crystal; space group; system; theory; remark; result
amorphous Si3N4 with one added Pd atom; -; charge state -1, averaged over the lowest-energy site in each cell; r2SCAN; "a learned potential made the glass; the guest binds to a flaw of the glass in some cells; charge or spin leaves the guest in some cells"; "Bader charge of Pd -0.23 e; net spin moment 1 μB"
ZrC; Fm-3m, No. 225; palladium diffusing by the vacancy mechanism, substitutional on the Zr site, paired with V_Zr; r2SCAN; -; "Bader charge of Pd (in the lowest state) -0.13 e; magnetic moment of Pd (in the lowest state) 0 μB; relaxation volume (in the lowest state) -6.3 Å³; shortest Pd-C distance (in the lowest state) 2.25 Å"